Computed values

cubic B6 Hf3 Rh8 Ta3 (Pm-3m, cubic), (100) facet, another cut
functional: r2SCAN
remark: perhaps lowered by a distortion
surface energy σ: 0.97 J/m^2

pyrochlore Y2Ti2O7 (Fd-3m, cubic), (111) facet
functional: r2SCAN
remark: may be polar
surface energy σ: 1.45 J/m^2